DFT results

## tetragonal ScVAu4 in P4/mmm, neutral Sc vacancy, 24-atom cell, chemical potentials of the pure elements
PET-OMat-S (machine-learned potential) results
formation enthalpy: 3.1 eV